DFT results

A neutral Se monovacancy (VSe) (next to 1 Ga and 1 In) in InGaSe$_{3}$ [Cc, monoclinic] (supercell size: 30 atoms, reference: pure elements) was studied in PET-OMat-S (machine-learned potential), where its formation energy equals 1.2 eV. Within DFT-PBEsol, a neutral O monovacancy (VO) in SrLa$_{2}$RuO$_{6}$ [R-3, rhombohedral] (calculated in a cell of 30 atoms) is found to have a net spin moment of the cell of 6 μB and a largest spin moment on one atom of 1.254 μB.